SevenNet-l3i5 (machine-learned potential) gives Th4N2Bi2SO [C222] (+1.5% biaxial strain in the (100) plane) a strain energy per atom of 4.697 meV per atom and an average in-plane stress (tensile positive) of 2.139 GPa. PET-OMat-S (machine-learned potential) predicts that intermetallic AgZnBi [C2/m, No. 12] (+1.2% biaxial strain in the (010) plane) has a strain energy per atom of 1.167 meV per atom and an average in-plane stress (tensile positive) of 0.647 GPa. r2SCAN gives FeSnPb [Ima2] (spins alternating (001) planes) a crystallographic density D<sub>x</sub> of 10.06 g cm⁻³ and a nearest-neighbor distance averaged over all atoms of 2.816 Å. PET-MAD-S 1.6 (machine-learned potential) predicts that Ba2IrRhSb2F2 [P-4m2] has a volume per atom of 22.8 Å3/atom.